DFT results

r²SCAN molecular dynamics gives one impact of a neutral 50 eV Ar atom on bare monoclinic HfO2(-111) (incident at 75° from the normal, on a line that passes 0.52 Å from O at the top and 1.84 Å from Hf 0.9 Å below the top, slab at 0 K, depths below the host's highest atom, negative above it) (remark: one trajectory, not a mean) an instantaneous penetration depth of the projectile at 0.8 fs of -2.93 angstrom, an instantaneous penetration depth of the projectile at 5 fs of -2.76 angstrom, an instantaneous penetration depth of the projectile at 9.2 fs of -2.59 angstrom, an instantaneous penetration depth of the projectile at 13.4 fs of -2.42 angstrom, an instantaneous penetration depth of the projectile at 17.6 fs of -2.25 angstrom and an instantaneous penetration depth of the projectile at 21.7 fs of -2.08 angstrom. r²SCAN molecular dynamics predicts that one impact of a neutral 25 eV Ne atom on Cl-Si(100)(2×1) with one Si-Cl bond on each dimer atom (incident along the normal, on a line that passes 1.91 Å from Si 1.2 Å below the top and 0.14 Å from Si 2.5 Å below the top, slab at 0 K, depths below the host's highest atom, negative above it) (remark: the slab is thin for this impact; one trajectory, not a mean) has an instantaneous penetration depth of the projectile at 26.2 fs of 0.04 angstrom, an instantaneous penetration depth of the projectile at 30.7 fs of 0.68 angstrom, an instantaneous penetration depth of the projectile at 37.3 fs of 1.40 angstrom, an instantaneous penetration depth of the projectile at 61.6 fs of 1.01 angstrom, an instantaneous penetration depth of the projectile at 120.2 fs of -0.76 angstrom and an instantaneous penetration depth of the projectile at 225.2 fs of -2.32 angstrom. r²SCAN molecular dynamics predicts that one impact of a neutral 5 eV Cl atom on F-bearing amorphous SiO₂, rearranged (incident along the normal, on a line that passes 0.56 Å from F 1.4 Å below the top and 0.92 Å from Si 2.3 Å below the top, slab at 0 K, depths below the host's highest atom, negative above it) (remark: one trajectory, not a mean; a learned potential made the glass) has an instantaneous penetration depth of the projectile at 1.3 fs of -1.83 angstrom, an instantaneous penetration depth of the projectile at 13.3 fs of -1.20 angstrom, an instantaneous penetration depth of the projectile at 25.5 fs of -0.57 angstrom, an instantaneous penetration depth of the projectile at 36.1 fs of -0.14 angstrom, an instantaneous penetration depth of the projectile at 44.8 fs of 0.06 angstrom and an instantaneous penetration depth of the projectile at 82.2 fs of 0.64 angstrom. r²SCAN molecular dynamics predicts that one impact of a neutral 15 eV Ar atom on Ru(0001) without adsorbates (incident along the normal, on a line that passes 0.77 Å from Ru at the top and 1.30 Å from Ru 2.0 Å below the top, slab at 0 K, depths below the host's highest atom, negative above it) (remark: one trajectory, not a mean) has an instantaneous penetration depth of the projectile at 64.8 fs of -1.90 angstrom, an instantaneous penetration depth of the projectile at 76.3 fs of -2.40 angstrom, an instantaneous penetration depth of the projectile at 87.5 fs of -2.90 angstrom, an instantaneous penetration depth of the projectile at 109.7 fs of -3.92 angstrom and an instantaneous penetration depth of the projectile at 120.8 fs of -4.43 angstrom.